* gas-phase electron-impact dissociative ionization WO₂(NH₂)₂ + e⁻ → O⁺ + WO(NH₂)₂ + 2e⁻: r2SCAN-D4//ωB97X-D3(BJ) (remark: not checked against measurements) thermochemical threshold at 0 K 21.20 eV
* the gas-phase dissociative electron attachment e⁻ + InMe2(OPh) → InMe2⁻ + OPh: PBE0-D3(BJ)//ωB97X-D3(BJ) (remark: not checked against measurements) thermochemical threshold at 0 K 1.59 eV
* gas-phase dissociative electron attachment e⁻ + S(OH)(OiPr) → S(OH) + OiPr⁻: CCSD(T)//ωB97X-D3(BJ) (remark: not checked against measurements) thermochemical threshold at 0 K 1.03 eV
* the gas-phase ion-pair formation e⁻ + GeClI2 → GeI2⁺ + Cl⁻ + e⁻: B2GP-PLYP-D3(BJ)//ωB97X-D3(BJ) (remark: not checked against measurements) thermochemical threshold at 0 K 7.55 eV
* electron-attachment-induced PF₃ loss from gas-phase Co(PF₃)₃ giving Co(PF₃)₂⁻: PBE0-D3(BJ)//ωB97X-D3(BJ) (remark: not checked against measurements; the double hybrid and the other functionals disagree; a ground state's spin is unsure) thermochemical threshold at 0 K 0.42 eV
* gas-phase NO⁺ formation via e⁻ + Co(CO)₂(NO)(N₂) → Co(CO)₂(N₂) + NO⁺ + 2e⁻: B2GP-PLYP-D3(BJ)//ωB97X-D3(BJ) (remark: not checked against measurements; spin-contaminated) thermochemical threshold at 0 K 11.22 eV
* the gas-phase dissociative electron attachment e⁻ + SiMe(OMe)2 → SiMe(OMe)⁻ + OCH3: PBE0-D3(BJ)//ωB97X-D3(BJ) (remark: not checked against measurements) thermochemical threshold at 0 K 3.07 eV
* the gas-phase ion-pair formation e⁻ + Ta(CH2Ph)Cl4 → Ta(CH2Ph)Cl3⁺ + Cl⁻ + e⁻: PBE0-D3(BJ)//ωB97X-D3(BJ) (remark: not checked against measurements) thermochemical threshold at 0 K 6.52 eV
* the gas-phase ion-pair formation e⁻ + MoF5(NH2) → MoF4(NH2)⁺ + F⁻ + e⁻: PBE0-D3(BJ)//ωB97X-D3(BJ) (remark: not checked against measurements) thermochemical threshold at 0 K 9.31 eV
* gas-phase dissociative ionization e⁻ + Mo(C4H6) → Mo⁺ + 1,3-C4H6 + 2 e⁻, ligand: butadiene: CCSD(T)//ωB97X-D3(BJ) (remark: not checked against measurements; some of this molecule's thresholds have a large triples correction; a ground state's spin is unsure) thermochemical threshold at 0 K 8.25 eV
* gas-phase dissociative electron attachment e⁻ + AlMe3(NHMe2) → AlMe3⁻ + HNMe2: ωB97M-V//ωB97X-D3(BJ) (remark: not checked against measurements) thermochemical threshold at 0 K 1.36 eV
* the gas-phase dissociative ionization e⁻ + HtBu-amd → (CH3)2CNC(CH3)NHC(CH3)3 + CH3⁺ + 2 e⁻, parent molecule: N,N'-di-tert-butylacetamidine: B2GP-PLYP-D3(BJ)//ωB97X-D3(BJ) (remark: this method's mean absolute error is over its lab check's limit) thermochemical threshold at 0 K 12.88 eV
* the gas-phase dissociative ionization e⁻ + HfCp2(NH2) → HfCp2⁺ + NH2 + 2 e⁻: r2SCAN-D4//ωB97X-D3(BJ) (remark: not checked against measurements) thermochemical threshold at 0 K 9.82 eV
* gas-phase dissociative electron attachment e⁻ + BMe2(AsH3) → BMe(AsH3)⁻ + CH3: B2GP-PLYP-D3(BJ)//ωB97X-D3(BJ) (remark: not checked against measurements; spin-contaminated; the neutral has a lower form) thermochemical threshold at 0 K 3.52 eV
* gas-phase dissociative ionization e⁻ + Te2 → Te⁺ + Te + 2 e⁻, parent molecule: ditellurium: PBE0-D3(BJ)//ωB97X-D3(BJ) (remark: not checked against measurements) thermochemical threshold at 0 K 11.56 eV
* F-atom loss on electron ionization of gaseous SiHFBrI (products: SiHBrI⁺ + F + 2 e⁻): CCSD(T)//ωB97X-D3(BJ) (remark: not checked against measurements) thermochemical threshold at 0 K 13.91 eV
* gas-phase dissociative ionization e⁻ + GaCl2(OMe) → GaCl2 + OCH3⁺ (rearranged) + 2 e⁻: ωB97M-V//ωB97X-D3(BJ) (remark: not checked against measurements) thermochemical threshold at 0 K 10.75 eV
* the gas-phase dissociative ionization e⁻ + MoO2(OH)2 → MoO(OH)2⁺ + O + 2 e⁻: ωB97M-V//ωB97X-D3(BJ) (remark: not checked against measurements) thermochemical threshold at 0 K 14.29 eV
* gas-phase DEA reaction SeOBr + e⁻ → SeBr + O⁻: B2GP-PLYP-D3(BJ)//ωB97X-D3(BJ) (remark: not checked against measurements) thermochemical threshold at 0 K 2.41 eV
* the gas-phase dissociative ionization e⁻ + CHFClBr → CHClBr + F⁺ + 2 e⁻: ωB97M-V//ωB97X-D3(BJ) thermochemical threshold at 0 K 22.07 eV
* gas-phase SH⁺ formation via e⁻ + Ti(SH)₂ → Ti(SH) + SH⁺ + 2e⁻: PBE0-D3(BJ)//ωB97X-D3(BJ) (remark: not checked against measurements) thermochemical threshold at 0 K 14.04 eV
* dipolar dissociation (DD) channel e⁻ + SbO₂Br → Br⁻ + [SbO₂]⁺ + e⁻ (gas phase): PBE0-D3(BJ)//ωB97X-D3(BJ) (remark: not checked against measurements; a ground state's spin is unsure) thermochemical threshold at 0 K 8.74 eV
* dipolar dissociation (DD) channel e⁻ + BF₃(OH₂) → F⁻ + [BF₂(OH₂)]⁺ + e⁻ (gas phase): r2SCAN-D4//ωB97X-D3(BJ) (remark: not checked against measurements) thermochemical threshold at 0 K 9.80 eV
* gas-phase DEA reaction CrO₂F₂ + e⁻ → CrOF₂⁻ + O: PBE0-D3(BJ)//ωB97X-D3(BJ) (remark: not checked against measurements; the double hybrid and the other functionals disagree) thermochemical threshold at 0 K 1.24 eV